{"compound": "Gd2Zn2Cu", "space_group": "C2/m", "method": "PBEsol", "formation energy [eV per atom]": -0.29}